| crystal | space group | case | theory | remark | defect formation energy [eV] |
|---|---|---|---|---|---|
| ThOsSi3 | I4mm | neutral Th-on-Os antisite, 25-atom cell, from the pure elements | r2SCAN+D3(BJ) | doubtful: it includes the strain energy of another functional's geometry | 5.88 |
| InAl2P3 | R3, rhombohedral | neutral P vacancy (site 1 of 4), 48-atom cell, from the pure elements | vdW-DF2 | doubtful: it includes the strain energy of another functional's geometry | 4.68 |
| MgP2 | Pna21, orthorhombic | neutral Mg vacancy, 48-atom cell, Mg-rich | GGA-PBEsol | - | 3.57 |
| CaIn5O8 | F-43m, cubic | neutral O vacancy (next to 1 Ca and 3 In), 56-atom cell, from the pure elements | GGA-PBEsol | doubtful | 4.41 |
| Ti4MoRu3 | P4/mmm, tetragonal | neutral antisite Ru on the Ti sublattice (next to 4 Mo and 4 Ru), 32-atom cell, from the pure elements | GGA-PBEsol | - | 0.84 |
| Mg2Hf2Pt3 | R3m | neutral Pt vacancy (site 1 of 3), 28-atom cell, from the pure elements | r²SCAN | - | 4.10 |
| CuZn2WO6 | P1, triclinic | neutral O vacancy (site 1 of 6), 30-atom cell, from the pure elements | r2SCAN+rVV10 | doubtful: it includes the strain energy of another functional's geometry | 4.08 |
| TaW | P-1, triclinic | neutral W vacancy (site 3 of 4), 32-atom cell, W-rich | SG4 | doubtful: it includes the strain energy of another functional's geometry | 4.12 |
| Cd3Zn5S5Se3 | Cm, monoclinic | neutral Cu at an interstitial site, 32-atom cell, from the pure elements | SevenNet-l3i5+D3(BJ) (machine-learned potential) | - | 1.13 |
| Mg3Ga2O6 | R3m, rhombohedral | neutral O vacancy (site 3 of 6), 33-atom cell, from the pure elements | HSE | doubtful: it includes the strain energy of another functional's geometry | 4.19 |
| CaZn2AlSi | I-4m2, tetragonal | neutral antisite Zn on the Al sublattice, 25-atom cell, from the pure elements | GGA-PBEsol | - | 0.09 |
| Ge3Si2 | C2/c | neutral Ge interstitial, 50-atom cell, Ge-rich | r2SCAN+SOC | doubtful: it includes the strain energy of another functional's geometry | 4.39 |